First-principles data

ZnPt₃Ba₂Si₄ [C222], Sr(Ba), substitution level 1/6; BEEF-vdW (remark: doubtful: it includes the strain energy of another functional's geometry); substitution energy E_sub: -0.27 eV
InCuAuPt [I4̄m2], Fe(Pt), substitution level 1/8; DFT-PBEsol; substitution energy E_sub: 1.42 eV